Computed values

Within r2SCAN+rVV10 with independent particles and HSE06's gap, at 589 nm, LuAlSe₃ (Pnma) (gap: HSE06, wavelength: 589, thickness: 500) is found to have a refractive index at 589 nm (for photon energies below the direct gap) of 2.53 and a birefringence at 589 nm (if below the direct band gap) of 0.118.
DyLuS₃ (R3) (gap: HSE06, wavelength: 589, thickness: 500) was studied in PBE with independent particles and HSE06's gap, at 589 nm (remark: 4f levels left out), where its refractive index at 589 nm (for photon energies below the direct gap) equals 2.55 and its birefringence at 589 nm (if below the direct band gap) equals 0.071.
Cs2ScAlS4 (C2/c) (gap: HSE06, wavelength: 589, thickness: 500) was studied in r2SCAN with independent particles and HSE06's gap, at 589 nm, where its refractive index at 589 nm (for photon energies below the direct gap) equals 2.03 and its birefringence at 589 nm (if below the direct band gap) equals 0.024.
AgMnF₃ (Cmcm) (gap: HSE06, wavelength: 589, thickness: 500) was studied in r2SCAN+U with independent particles and HSE06's gap, at 589 nm, where its refractive index at 589 nm (for photon energies below the direct gap) equals 1.69 and its birefringence at 589 nm (if below the direct band gap) equals 0.042.
Within r2SCAN+rVV10 with independent particles and HSE06's gap, at 589 nm, NbCl5 (P-1) (gap: HSE06, wavelength: 589, thickness: 500) is found to have a refractive index at 589 nm (for photon energies below the direct gap) of 2.25 and a birefringence at 589 nm (if below the direct band gap) of 0.259.
Within r2SCAN+D4 with independent particles and HSE06's gap, at 589 nm, 2H-WS2 (P63/mmc) (gap: HSE06, wavelength: 589, thickness: 500) is found to have a refractive index at 589 nm (for photon energies below the direct gap) of 3.85 and a birefringence at 589 nm (if below the direct band gap) of 1.280.
Within r2SCAN+rVV10 with independent particles and HSE06's gap, at 589 nm, RbGeH₃ (germylrubidium) (Pnma) (gap: HSE06, wavelength: 589, thickness: 500) is found to have a refractive index at 589 nm (for photon energies below the direct gap) of 1.99 and a birefringence at 589 nm (if below the direct band gap) of 0.055.
Within r2SCAN with independent particles and HSE06's gap, at 589 nm, BaHg(CO3)2 (P21/c) (gap: HSE06, wavelength: 589, thickness: 500) is found to have a refractive index at 589 nm (for photon energies below the direct gap) of 1.71 and a birefringence at 589 nm (if below the direct band gap) of 0.261.
Within r2SCAN with independent particles and HSE06's gap, at 589 nm, BaS2O7 (P-1) (gap: HSE06, wavelength: 589, thickness: 500) is found to have a refractive index at 589 nm (for photon energies below the direct gap) of 1.52 and a birefringence at 589 nm (if below the direct band gap) of 0.017.
rhombohedral perovskite lanthanum gallate (gap: HSE06, wavelength: 589, thickness: 500) was studied in r2SCAN with independent particles and HSE06's gap, at 589 nm, where its refractive index at 589 nm (for photon energies below the direct gap) equals 2.10 and its birefringence at 589 nm (if below the direct band gap) equals 0.048.
Li₂MgSnSe₄ (Pc) (gap: HSE06, wavelength: 589, thickness: 500) was studied in r2SCAN+rVV10 with independent particles and HSE06's gap, at 589 nm, where its refractive index at 589 nm (for photon energies below the direct gap) equals 2.39 and its birefringence at 589 nm (if below the direct band gap) equals 0.020.
Within r2SCAN with independent particles and HSE06's gap, at 589 nm, Cs₂TlScF₆ (I4/m) (gap: HSE06, wavelength: 589, thickness: 500) is found to have a refractive index at 589 nm (for photon energies below the direct gap) of 1.63 and a birefringence at 589 nm (if below the direct band gap) of 0.001.
CaAlF₅ (calcium pentafluoroaluminate) (Pnma) (gap: HSE06, wavelength: 589, thickness: 500) was studied in r2SCAN with independent particles and HSE06's gap, at 589 nm, where its refractive index at 589 nm (for photon energies below the direct gap) equals 1.39 and its birefringence at 589 nm (if below the direct band gap) equals 0.004.
Lu₃GaO₆ (Cmc2₁) (gap: HSE06, wavelength: 589, thickness: 500) was studied in r2SCAN with independent particles and HSE06's gap, at 589 nm, where its refractive index at 589 nm (for photon energies below the direct gap) equals 1.97 and its birefringence at 589 nm (if below the direct band gap) equals 0.036.
Within r2SCAN+rVV10 with independent particles and G0W0's gap, at 589 nm, zinc-blende MgSe (F-43m) (gap: G0W0, wavelength: 589, thickness: 500) is found to have a refractive index at 589 nm (for photon energies below the direct gap) of 2.05 and a birefringence at 589 nm (if below the direct band gap) of 0.000.
Within r2SCAN with independent particles and HSE06's gap, at 589 nm, BaLuF₅ (P4/nbm) (gap: HSE06, wavelength: 589, thickness: 500) is found to have a refractive index at 589 nm (for photon energies below the direct gap) of 1.60 and a birefringence at 589 nm (if below the direct band gap) of 0.018.